{"formula": "S_C near the interface of SiO2 with the polar (0001) and (000-1) faces of 4H-SiC", "case": "1.2 Å deep in 4H-SiC from interface 1, SiO2 on the (0001) Si face, 4-fold Si-coordinated site", "xc": "HSE06", "remark": "one site in one model; this method missed its lab check", "thermodynamic transition level ε(+2/0) relative to the 4H-SiC valence band maximum [eV]": 2.56, "E_C − ε(+2/0) of 4H-SiC [eV]": 0.58, "Fermi level above the amorphous SiO2 VBM at which charge states +2 and 0 have equal formation energy [eV]": 4.72, "energy from the +2/0 transition level up to the amorphous SiO2 CBM [eV]": 2.75}